First-principles data

Task: estimate the optB88-vdW//rev-vdW-DF2 result for cyclo[CH2CH2CH2CHCHCH] adsorbed on Al-terminated γ-TiAl(110) (remark: the same calculation in rev-vdW-DF2 missed its lab check).
Answer: reaction energy of formation from gaseous CH$_{4}$ and gaseous H$_{2}$ 4.98 eV

Task: estimate the rev-vdW-DF2 result for the BHOH/W(110) adsorption system (remark: this method missed its lab check).
Answer: E$_{form}$ (ref. BH$_{3}$(g), H$_{2}$O(g), H$_{2}$(g)) -3.16 eV

Q: What does HSE give for fluorine interstitial defect in a-In-Zn-O, In/Zn = 1/3 (site occupied as fluoride at defect charge -1, F lying 2.00 Å from one Zn and 2.36 and 2.47 Å from two In cations, electron chemical potential at the CBM, ½F$_{2}$ reference state) (remark: a learned potential made the glass; not checked against measurements; one site in one model)?
A: The formation energy at charge -1 is -2.81 eV.

Task: estimate the HSE06 (relaxed in HSE06) result for substitutional N on the O site in amorphous Ga-Zn-O (Ga:Zn = 2:1) (O site, d(Ga–O) = 1.84, 1.86, 1.89 Å in the defect-free cell, E$_{F}$ = E$_{CBM}$, chemical potentials from ½N$_{2}$ and ½O$_{2}$) (remark: a learned potential made the glass; not checked against measurements, and a related check on crystals missed; one site in one model).
Answer: formation energy at charge +1 6.05 eV, formation energy at charge 0 4.56 eV and formation energy at charge -1 3.42 eV